Calculated properties

compound	symmetry	method	remark	result
EuIn2	P-6m2	GGA-PBE	-	magnetic moment 2.40 μB per atom
SrSnF6	R-3, rhombohedral	r2SCAN+rVV10	-	formation energy -3.35 eV per atom
Sc4N2S3	C2/m, monoclinic	DD-r2SCANH	-	calculated band gap 2.65 eV
Ag2MnTeO6	Imm2	GGA-PBE	-	formation energy -0.85 eV per atom
BaSrZnWO6	F-43m, cubic	r²SCAN	-	electronic permittivity by r2SCAN 4.47
FeSbO4	Cmm2, orthorhombic	r2SCAN+U	the magnetic order is undecided	largest atomic moment 4.02 μB; magnetisation 0.29 T; lead of parallel spins over the best other order -65 meV per magnetic atom
Hf2WO7	C2221, orthorhombic	GGA-PBE	-	magnetic moment 0.00 μB per atom
Ba3CrSn2O9	C2/m, monoclinic	r2SCAN+U	-	calculated band gap 0.72 eV
Li6Zn5O8	P1	r²SCAN	-	volume 10.1 Å³ per atom
HfNiB2	Pnma, orthorhombic	r²SCAN	-	density 10.54 g/cm³; energy above competing phases 62 meV/atom; cohesive energy 6.63 eV/atom; states at Fermi level 0.42 per eV per atom
RbHgAs	P63/mmc, hexagonal	r2SCAN+rVV10	-	magnetic moment 0.00 μB per atom
KSc2F7	Cmmm, orthorhombic	PBE0	-	calculated band gap 9.11 eV